Computed values

* monoclinic AlNbO4 (C2/m), (100) surface, 17.4 Å film: PBEsol electron affinity 4.48 eV
* Bi2Sb2S3Te3, sheet: r2SCAN electron affinity 4.74 eV
* tetragonal H2KNa (#123), (110) surface, 7.7 Å thick: PBEsol electron affinity 1.10 eV
* alpha-cristobalite O2Si (#92), (001) surface, 5.3 Å thick: PBE electron affinity 4.60 eV [experiment: O2Si (amorphous): electron affinity = 0.9 eV (298 K)]
* WMoSe4 (Pmmn), sheet, 1 layer: r2SCAN+D3(BJ) electron affinity 3.83 eV
* tetragonal AsNa3S4 (#114), (001) surface, 18.0 Å thick: HSE06@PBE electron affinity 3.92 eV
* rhombohedral CdPb3Te4 (#166), (11-20) surface, 4.5 Å thick: PBE electron affinity 3.40 eV
* monoclinic Hf3S8Ti (#10), nanosheet, thickness of 2 layers: HSE06 electron affinity 5.19 eV